Simulation summary

At the r2SCAN meta-GGA level, InLiNa2Br6 (R3) shows an ε∞ (isotropic average) of 2.991, a n_avg (long-wavelength limit, mean over directions) of 1.730 and a ne − no of -0.081.
At the r2SCAN meta-GGA level, Zn3BeS2TeSe (Amm2) shows an ε∞ (isotropic average) of 6.135 and a n_avg (long-wavelength limit, mean over directions) of 2.477.
According to DFT (PBEsol), MgIn2GeN4 (I-4) (remark: doubtful) has an ε∞ (isotropic average) of 7.002 and a n_avg (long-wavelength limit, mean over directions) of 2.646.
According to DFT (PBEsol), ordered Mg0.25Cd0.25Zn0.5Te (R3m) (remark: doubtful) has an ε∞ (isotropic average) of 8.078, a lattice thermal conductivity at 300 K, averaged over x, y and z of 4.752 W/mK, a κL (⊥ c, 300 K) of 5.464 W/mK, a lattice contribution to the c-axis thermal conductivity at 300 K of 3.327 W/mK, a κl,avg (300 K, no isotope scattering) of 4.867 W/mK and a n_avg (long-wavelength limit, mean over directions) of 2.842.
At the r2SCAN meta-GGA level, CaMg2SeS2 (Immm) shows an ε∞ (isotropic average) of 5.077 and a n_avg (long-wavelength limit, mean over directions) of 2.253.
At the DFT (PBEsol) level, In2BaSe2Te2 (Cccm) shows an ε∞ (isotropic average) of 7.794 and a n_avg (long-wavelength limit, mean over directions) of 2.792.
At the DFT (PBEsol) level, ordered Al0.5In1.5S2Se (Cm) shows an ε∞ (isotropic average) of 5.265 and a n_avg (long-wavelength limit, mean over directions) of 2.295.
According to DFT (PBEsol), Cd2Zn3SSe4 (Cm) (remark: doubtful) has an ε∞ (isotropic average) of 7.404 and a n_avg (long-wavelength limit, mean over directions) of 2.721.